rev-vdW-DF2 predicts that TaI adsorbed on Si-terminated TaSi2(10-12) (remark: this method missed its lab check) has an E_form (ref. Ta(s), HI(g), H2(g)) of -1.71 eV. r2SCAN+rVV10//rev-vdW-DF2 gives Co(CO) adsorbed on (100)-oriented CoSi with Co/Si termination after predeposition of 12.8 Si atoms/nm² (1.17 nm² cell) (remark: the same calculation in rev-vdW-DF2 missed its lab check on clean surfaces; the slab's lower magnetic state isn't used) a ΔE_f [Co(s), CH4(g), H2O(g), H2(g) reference] of 1.12 eV.